DFT results

DFT (LDA) gives ScAgNiGa (F-43m) (remark: doubtful: it includes the strain energy of another functional's geometry) a relative total energy (P63mc phase taken as zero) of 51.21 meV per atom.